DFT results

crystal	symmetry	case	theory	remark	result
Cu4NbTi	Immm	-	GAM	-	average volume per atom 14.0 Å3/atom
Ni2MgSi2	I4/mmm	-	HISS	-	density of states N(E) averaged over approximately EF ± 0.2 eV 0.370 states/eV per atom
CdAsBr	P2_1/m	-	DFT-LDA	-	theoretical electronic band gap 0.00 eV
NbAs	I41md	+2.4% biaxial strain in the (100) plane, other dimensions held	PET-MAD-S 1.6 (machine-learned potential)	-	E_strain 20.50 meV per atom; average in-plane normal stress (+ tensile, − compressive) 7.339 GPa
Ti2TaNbCu8	C2/m	+2% biaxial strain in the (010) plane	PET-OMAD-S (machine-learned potential)	without LO-TO splitting	highest-frequency Γ mode without LO–TO splitting 304 cm-1
Sn2Ge2Te3Se5	P1	-	PET-MAD-S 1.6 (machine-learned potential)	-	compression modulus 22 GPa
As2STeSe	P2/m	-	r2SCAN+rVV10	-	ΔEf -0.09 eV/atom
InB3P2As2	Cm	-	HSE06 hybrid DFT	doubtful	theoretical electronic band gap 0.79 eV
CdSiPSb	I2_12_12_1	in the CdSiPAs lattice	B3PW91	-	theoretical electronic band gap 1.49 eV
Zn2PBr	I-42d	-	DFT (PBEsol)	-	electron band mass 0.15 m_0
zinc telluride	F-43m	sheared by +2.25% between the [001] and [110] axes	bond-order (force field)	-	E_strain 1.142 meV per atom; τ 0.591 GPa
InAuSb2	Pmm2	-	DFT (PBEsol)	-	density of states N(E) averaged over approximately EF ± 0.2 eV 0.463 states/eV per atom; average vF 8.245 10⁵ m/s; directionally averaged bare plasma frequency 7.582 eV; ⟨ρλ⟩ (orientational average) 9.863 10⁻¹⁶ Ω m²
HgZn7S6Se2	P3m1	-	PET-OMAD-S (machine-learned potential)	-	ΔEf -0.69 eV/atom
Cd2Zn2S3Te	R3m	-1% biaxial strain in the (0001) plane	MACE-MPA-0 (machine-learned potential)	-	lowest zone-center optical phonon frequency (negative if imaginary) 25.95 cm-1
Ni2La2SiP	P-6m2	-	HISS	-	average volume per atom 19.7 Å3/atom
Cd3BeTe3S	Cm	-	r2SCAN+D3(BJ)-ATM	-	hole conductivity effective mass (directional harmonic mean) 0.279 m_0